Computed values

| formula | space group | theory | remark | mixing enthalpy with respect to Fdd2 GeSe₂ and Fdd2 SnSe₂ [meV per atom] |
|---|---|---|---|---|
| Sn₅GeSe₁₂ | C2 | DFT (r2SCAN) | doubtful: it includes the strain energy of another functional's geometry | 2.612 |